Calculated properties

Compound; Symmetry; Theory; Remark; Formation energy referenced to the Cmcm phases of YRe2SiC and LaRe2SiC [meV per atom]
LaYRe4Si2C2; Amm2; PET-OMat-S (machine-learned potential); doubtful: the cell and its end members may not have kept one structure; -0.454